Computed values

amorphous mixed oxide of indium, gallium and zinc in the atomic proportions 3:2:1, O atom (bonded to 1 In and 2 Ga; 2.91 Å from the defect) at interstitial H (charge -1; as a hydroxyl; nearest metals In at 2.6 Å, Zn at 2.6 Å, In at 2.7 Å, Ga at 2.8 Å and Ga at 3.0 Å) by HSE06 on r2SCAN geometries (remark: such values missed their lab check; a learned potential made the glass; it may ionize in a larger cell; metals trap two of the electrons, and in HSE06 such forms are almost never as stable as charge +1) -> ¹⁷O QCC (C_Q) 4.56 MHz
amorphous In-Ga oxide (In:Ga = 1:2), O atom (bonded to 1 In and 2 Ga at 1.86 to 2.13 Å), defect-free, quenched sample 8 by r²SCAN (remark: such values missed their lab check; a learned potential made the glass) -> ¹⁷O QCC (C_Q) 5.36 MHz, electric field gradient asymmetry parameter 0.25
amorphous mixed oxide of indium, gallium and zinc in the atomic proportions 5:1:6, O atom (neighbours Zn at 1.91 Å (which has 3 O), Ga at 2.00 Å (5 O), In at 2.20 Å (7 O), In at 2.55 Å (5 O); 2.71 Å from the defect) at an O vacancy with one H 2.5 Å away (charge -1; as H on metal; the missing O was bonded to 3 In; the metals nearest to the vacant site are In at 1.9 Å, In at 2.2 Å, In at 2.4 Å, In at 2.5 Å and Ga at 3.6 Å) by r²SCAN (remark: such values missed their lab check; a learned potential made the glass; it may ionize in a larger cell; metals trap two of the electrons, and in HSE06 such forms are almost never as stable as charge +1; includes a lasting rearrangement of the glass) -> ¹⁷O QCC (C_Q) -2.00 MHz, electric field gradient asymmetry parameter 0.45
amorphous mixed oxide of indium, gallium and zinc in the atomic proportions 2:1:3, O atom (bonded to 1 In and 3 Zn; 3.92 Å from the defect) at an O vacancy holding one H (charge +1; as H on metal; the missing O was bonded to 1 In, 1 Ga and 1 Zn; nearest metals Zn at 1.9 Å, In at 2.2 Å, In at 3.0 Å, Zn at 3.1 Å and Zn at 3.1 Å) by HSE06 on r2SCAN geometries (remark: such values missed their lab check; a learned potential made the glass; includes a lasting rearrangement of the glass) -> ¹⁷O QCC (C_Q) -3.11 MHz
In-Zn-O in the amorphous phase (In:Zn at. ratio 5:1), O atom (bonded to 3 In; 2.99 Å from the defect) at interstitial H (charge -1; as H on metal; nearest metals In at 1.8 Å, In at 2.3 Å, In at 2.4 Å, In at 3.6 Å and In at 3.7 Å) by r²SCAN (remark: such values missed their lab check; a learned potential made the glass; usually not the lowest form at this charge; includes a lasting rearrangement of the glass) -> ¹⁷O QCC (C_Q) 4.36 MHz, electric field gradient asymmetry parameter 0.71
amorphous Ga-Zn oxide (Ga:Zn = 5:1), O atom (bonded to 3 Ga; 2.90 Å from the defect) at interstitial H (charge -1; as H on metal; nearest metals Ga at 1.6 Å, Ga at 2.3 Å, Ga at 2.8 Å, Ga at 2.9 Å and Zn at 3.0 Å) by HSE06 on r2SCAN geometries (remark: such values missed their lab check; a learned potential made the glass; usually not the lowest form at this charge) -> ¹⁷O QCC (C_Q) 6.31 MHz
amorphous mixed oxide of indium, gallium and zinc in the atomic proportions 1:3:6, O atom (neighbours Ga at 1.82 Å (which has 4 O), Ga at 1.90 Å (3 O), Zn at 1.97 Å (4 O); 2.62 Å from the defect) at an O vacancy holding one H (charge +1; as H on metal; the missing O was bonded to 1 Ga and 2 Zn; nearest metals Zn at 1.8 Å, Ga at 1.8 Å, Ga at 2.8 Å, Zn at 2.9 Å and Zn at 3.4 Å) by HSE06 on r2SCAN geometries (remark: such values missed their lab check; a learned potential made the glass) -> ¹⁷O QCC (C_Q) 4.86 MHz, electric field gradient asymmetry parameter 0.08
amorphous Ga2O3, O atom (bonded to 3 Ga; 3.39 Å from the defect) at an O vacancy (charge +2; the missing O was bonded to 4 Ga; nearest metals Ga at 2.1 Å, Ga at 2.1 Å, Ga at 2.3 Å, Ga at 2.4 Å and Ga at 3.1 Å) by HSE06 on r2SCAN geometries (remark: such values missed their lab check; a learned potential made the glass) -> ¹⁷O QCC (C_Q) 5.01 MHz
In-Ga-O in the amorphous phase (In:Ga at. ratio 1:1), O atom (bonded to 3 Ga at 1.84 to 1.98 Å), quenched sample no. 7, free of defects by r²SCAN (remark: such values missed their lab check; a learned potential made the glass) -> ¹⁷O QCC (C_Q) 4.48 MHz, electric field gradient asymmetry parameter 0.66
amorphous Ga-Zn oxide (Ga:Zn = 2:1), O atom (bonded to 3 Ga and 1 Zn; 2.77 Å from the defect) at an O vacancy (charge +2; the missing O was bonded to 3 Ga and 1 Zn; nearest metals Ga at 2.4 Å, Ga at 2.4 Å, Ga at 2.5 Å, Zn at 2.7 Å and Zn at 3.0 Å) by HSE06 on r2SCAN geometries (remark: such values missed their lab check; a learned potential made the glass; includes a lasting rearrangement of the glass) -> ¹⁷O QCC (C_Q) 3.92 MHz
Ga-Zn-O in the amorphous phase (Ga:Zn at. ratio 1:1), O atom (bonded to 2 Ga and 1 Zn; 2.92 Å from the defect) at an O vacancy (charge 0; the missing O was bonded to 3 Ga; nearest metals Ga at 1.6 Å, Ga at 1.7 Å, Ga at 2.4 Å, Zn at 3.0 Å and Zn at 3.4 Å) by HSE06 on r2SCAN geometries (remark: such values missed their lab check; a learned potential made the glass; the sign means little, as η is near 1) -> ¹⁷O QCC (C_Q) -5.35 MHz
Ga-Zn-O in the amorphous phase (Ga:Zn at. ratio 1:5), O atom (bonded to 1 Ga and 3 Zn at 1.86 to 2.09 Å), quenched sample no. 6, free of defects by r²SCAN (remark: such values missed their lab check; a learned potential made the glass; the sign means little, as η is near 1) -> ¹⁷O QCC (C_Q) -1.95 MHz, electric field gradient asymmetry parameter 0.93
amorphous mixed oxide of indium, gallium and zinc in the atomic proportions 1:4:1, O atom (bonded to 1 In, 1 Ga and 1 Zn at 1.81 to 2.08 Å), quenched sample no. 4, free of defects by r²SCAN (remark: such values missed their lab check; a learned potential made the glass) -> ¹⁷O QCC (C_Q) 5.16 MHz, electric field gradient asymmetry parameter 0.30
In-Ga-O in the amorphous phase (In:Ga at. ratio 1:5), O atom (bonded to 3 Ga; 3.57 Å from the defect) at interstitial H (charge -1; as H on metal; nearest metals Ga at 1.6 Å, Ga at 2.3 Å, Ga at 2.4 Å, Ga at 2.8 Å and Ga at 3.0 Å) by r²SCAN (remark: such values missed their lab check; a learned potential made the glass; usually not the lowest form at this charge) -> ¹⁷O QCC (C_Q) 4.93 MHz, electric field gradient asymmetry parameter 0.53
In-Zn-O in the amorphous phase (In:Zn at. ratio 1:5), O atom (bonded to 2 In and 2 Zn; 3.30 Å from the defect) at an O vacancy holding two H (charge 0; as two H on metals; the missing O was bonded to 4 Zn; nearest metals Zn at 1.9 Å, Zn at 1.9 Å, Zn at 2.3 Å, Zn at 2.4 Å and Zn at 3.1 Å) by LAK on r2SCAN geometries (remark: such values missed their lab check; a learned potential made the glass) -> ¹⁷O QCC (C_Q) -2.05 MHz
In-Zn-O in the amorphous phase (In:Zn at. ratio 1:2), O atom (bonded to 2 In and 2 Zn; 2.08 Å from the defect) at an O vacancy holding two H (charge +2; as one H on metal and a hydroxyl; the missing O was bonded to 2 In and 2 Zn; nearest metals In at 2.1 Å, Zn at 2.1 Å, Zn at 2.4 Å, In at 2.8 Å and Zn at 3.0 Å) by r²SCAN (remark: such values missed their lab check; a learned potential made the glass) -> ¹⁷O QCC (C_Q) 3.27 MHz, electric field gradient asymmetry parameter 0.32